Q: What does r2SCAN give for tetragonal Y5Cu2Au3Al15 (space group No. 107)?
A: The bandgap calculated with spin–orbit coupling (SOC) is 0.00 eV.

Task: estimate the r2SCAN result for AuSnSe2 (space group R-3m).
Answer: ε2^inter(3 eV) 21 and ε2^inter(5 eV) 4.5

Q: What does r2SCAN give for tetragonal Zr2RhZn2In6 (space group No. 123)?
A: The reflectance (λ = 450 nm) is 55 %, the reflectance (λ = 550 nm) is 54 %, the reflectance (λ = 633 nm) is 52 % and the reflectance (λ = 650 nm) is 52 %.

Task: estimate the r2SCAN result for tetragonal CrMn2FeN (space group No. 123).
Answer: reflectance (λ = 450 nm) 46 %, reflectance (λ = 550 nm) 49 %, reflectance (λ = 633 nm) 47 % and reflectance (λ = 650 nm) 46 %

Task: estimate the r2SCAN result for sodalite-type Na4Ga3Ge3O12Cl.
Answer: zz component of the Na electric-field-gradient tensor in its principal axis system -0.199 ×10²¹ V/m², Na quadrupolar asymmetry parameter ηQ 0.00, size of the Na NMR quadrupolar coupling CQ 0.501 MHz, frequency of the uppermost Na NQR line 0.251 MHz, zz component of the Ga electric-field-gradient tensor in its principal axis system -0.47 ×10²¹ V/m² and Ga quadrupolar asymmetry parameter ηQ 0.00

Task: estimate the r2SCAN result for orthorhombic BiNiTe (space group No. 31).
Answer: C11 125 GPa, C12 61.2 GPa, C13 41.9 GPa, C22 124 GPa, C23 62.2 GPa and C33 147 GPa

Task: estimate the r²SCAN+rVV10 result for triclinic ReTe2Cl12 (space group No. 2).
Answer: electron effective mass m* 4.60 m0

Q: What does r2SCAN give for rhombohedral La4Zn2GaAl (space group No. 166)?
A: The width of the energy range where the principal components of Re ε differ in sign is 0.00 eV and the average interband dielectric loss factor ε″ over the 800–2500 nm band is 40.